| compound | system | theory | remark | core-level N 1s binding-energy shift (relative to N bonded to 3 H in gaseous NH3) [eV] | initial-state part of the N 1s shift (relative to N bonded to 3 H in gaseous NH3) [eV] | final-state (screening) part of the N 1s shift (relative to N bonded to 3 H in gaseous NH3) [eV] |
|---|---|---|---|---|---|---|
| amorphous HfO2 with a surface OH density of 6.7 nm⁻² | N atom (bonded to 3 H, and to Hf of the surface) of intact adsorbed NH3, adsorbate coverage of 0.84 per nm² | r2SCAN ΔSCF on r2SCAN+rVV10 geometries | not checked against measurements; one small patch, and a learned potential made the glass | -0.34 | 1.45 | -1.79 |